Calculated properties

We ran r²SCAN on MoFeB2 [Amm2] and found that its μ_Mo is 0.15 Bohr magnetons and its μ_Fe is 2.28 Bohr magnetons.
When K2AgCeBr6 [P2_1/c] is calculated with r2SCAN+U, the μ_Ce is 1.01 Bohr magnetons.
We ran r²SCAN on V2Co3Rh3 [Pmmm] and found that its μ_V is -1.12 Bohr magnetons.
We ran r²SCAN on Zr3CoRu2 [P4/mmm] and found that its μ_Co is 1.57 Bohr magnetons and its μ_Ru is 0.05 Bohr magnetons.
We ran r2SCAN+U on Cu3MnO6 [Cmmm] and found that its μ_Mn is 3.39 Bohr magnetons.
When CrPa4O10 [P-1] is calculated with r²SCAN, the μ_Cr is 3.24 Bohr magnetons.
We ran r2SCAN+rVV10 on K3CePu2S6 [C2/m] and found that its μ_Ce is 1.01 Bohr magnetons and its μ_Pu is 4.74 Bohr magnetons.
We ran r²SCAN on EuGe(PO4)2 [C2/m] and found that its μ_Eu is 6.82 Bohr magnetons.